Within HSE06+D3(BJ), Hf3S2Se2Te2 (P3m1) (remark: doubtful: it includes the strain energy of another functional's geometry) is found to have a formation energy of -1.4 eV atom⁻¹.
Within DFT-LDA, Al₃AsGaSb₃ (P3m1) (remark: doubtful: it includes the strain energy of another functional's geometry) is found to have a formation energy of -0.2 eV atom⁻¹.
Within r2SCAN+rVV10, L10-ordered AuFe is found to have a formation energy of 0.1 eV atom⁻¹.
Hg₄PbSe₄Te (Imm2) was studied in DFT (PBEsol), where its formation energy equals -0.2 eV atom⁻¹.
Cd₇HgS₇Se (R3m) was studied in DFT (PBEsol), where its formation energy equals -0.6 eV atom⁻¹.
Within hybrid DFT (HSE06), PbFBr (Cmcm) (started as Cmcm) (remark: doubtful: it includes the strain energy of another functional's geometry) is found to have a formation energy of -1.7 eV atom⁻¹.
Within PET-OMat-S (machine-learned potential), KAgGe2H6 (Pm) is found to have a formation energy of 0.1 eV atom⁻¹.
AuF₄Na (P4/mmm) was studied in DFT (PBEsol), where its formation energy equals -1.3 eV atom⁻¹.
CaRuCuSi2 (F222) (F222 order) was studied in DFT (r2SCAN), where its formation energy equals -0.6 eV atom⁻¹.
Within r2SCAN+rVV10, RhC₄N₂H₄Br₂ (Cmmm) is found to have a formation energy of -0.2 eV atom⁻¹.
Within DFT (r2SCAN), Zn2Sb2O7 (C2/m) is found to have a formation energy of -1.5 eV atom⁻¹.
N₂PbTi₄Zn (P6̄m2) was studied in PET-OMat-S (machine-learned potential) (remark: doubtful: it includes the strain energy of another functional's geometry), where its formation energy equals -1.0 eV atom⁻¹.
Within r2SCAN+D3(BJ), BiScSeTe₂ (R3̄m) is found to have a formation energy of -0.9 eV atom⁻¹.
Fe₄GaGe₃ (R3) was studied in SevenNet-l3i5 (machine-learned potential), where its formation energy equals -0.1 eV atom⁻¹.
Bi₂FeNiZr₄ (Pm) was studied in DFT (PBEsol), where its formation energy equals -0.4 eV atom⁻¹.
AgNiSr₂ (P6₃/mmc) was studied in r2SCAN+rVV10, where its formation energy equals 0.0 eV atom⁻¹.
Within SevenNet-0 (machine-learned potential), Co₂U (Fd3̄m) is found to have a formation energy of -0.3 eV atom⁻¹.
Within rVV10, VW₃Zr₂ (P4/mmm) (remark: doubtful: it includes the strain energy of another functional's geometry) is found to have a formation energy of 0.2 eV atom⁻¹.
AsFrKNa (P3̄m1) was studied in DFT (r2SCAN), where its formation energy equals -0.5 eV atom⁻¹.
Within vdW-DF2, SrPdCoAl5 (Imm2) (remark: doubtful: it includes the strain energy of another functional's geometry) is found to have a formation energy of -0.5 eV atom⁻¹.
S₂Se₂TaTi (C2/m) was studied in HSE06+D3(BJ) (remark: doubtful: it includes the strain energy of another functional's geometry), where its formation energy equals -1.2 eV atom⁻¹.
NbPd₄Pt₂Zr (P4/mmm) was studied in SevenNet-0 (machine-learned potential), where its formation energy equals -0.7 eV atom⁻¹.
V3Re4Si (Pmmm) was studied in DFT-LDA (remark: doubtful: it includes the strain energy of another functional's geometry), where its formation energy equals -0.3 eV atom⁻¹.
Within r2SCAN+rVV10, Mn₂MoN (P6̄m2) (remark: doubtful: it includes the strain energy of another functional's geometry) is found to have a formation energy of -0.1 eV atom⁻¹.